Computed values

Calculations on PtCl(CO)2* on Si-terminated PtSi(011) (setting with b < a < c) with rev-vdW-DF2 (remark: a bond is so stretched that an adsorbate may be little more than its pieces; some starts fell apart, so it may be short-lived) yield a shortest bond from adsorbate Pt to surface Pt of 2.73 Å, a shortest bond from adsorbate C to surface Si of 1.95 Å, a shortest bond from adsorbate Cl to surface Si of 2.15 Å, a longest Pt-C bond length within the adsorbate of 2.04 Å and a C-O bond length within the adsorbate of 1.19 Å.

With rev-vdW-DF2, we obtain for Pt(CH3) adsorbed on the Pt(111) surface a shortest bond from adsorbate Pt to surface Pt of 2.56 Å, a Pt-C bond length within the adsorbate of 2.01 Å and a C-H bond length within the adsorbate of 1.10 Å.